orthorhombic Na₅CoH₈ [Cmmm] by r²SCAN => cell volume per atom 12.9 Å^3/atom
monoclinic Ag₂CoCr₂S₆ [C2/m] by r²SCAN => second-order elastic constant C44 3.5 GPa, second-order elastic constant C55 4.6 GPa, second-order elastic constant C66 38.0 GPa, second-order elastic constant C15 2.9 GPa, second-order elastic constant C25 3.7 GPa, second-order elastic constant C35 16.3 GPa
AgAu2F8 [P21/c] by r²SCAN => second-order elastic constant C44 12.3 GPa, second-order elastic constant C55 8.8 GPa, second-order elastic constant C66 11.8 GPa, second-order elastic constant C15 -0.8 GPa, second-order elastic constant C25 7.4 GPa, second-order elastic constant C35 4.1 GPa
InGa7Sn2 [Cmmm] by r²SCAN => average QTAIM charge of In 0.30 e, average QTAIM charge of Ga -0.06 e, average QTAIM charge of Sn 0.07 e
orthorhombic K₇O₂I₃ [Cmmm] by HSE06 => calculated band gap 2.35 eV
Mg5I2O12 [P1] by r²SCAN => nearest-neighbour bond length d(I–O) 1.84 angstrom, nearest-neighbour bond length d(Mg–O) 1.95 angstrom
Ag3Ni2PtO6 [C2/m] by r2SCAN+U => Drude plasma frequency 1.84 eV, square root of the mean-square Fermi velocity 1.88 ×10⁵ m/s, product of electrical resistivity ρ and carrier mean free path λ 30.2 ×10⁻¹⁶ Ω m², smallest principal plasma frequency 1.61 eV, maximum Drude plasma frequency 2.07 eV, figure of merit ρλ along the optimal transport axis 24.2 ×10⁻¹⁶ Ω m²
triclinic RbOsHBr₆ [P1] by r2SCAN+rVV10 shifted to the HSE06 gap => n∞ 2.12, high-frequency dielectric constant ε∞ 4.48, optical constant n at 589 nm 2.29, optical birefringence (λ → ∞) 0.276, Δn at 589 nm 0.566, direct absorption onset at α = 1 μm⁻¹ 1.57 eV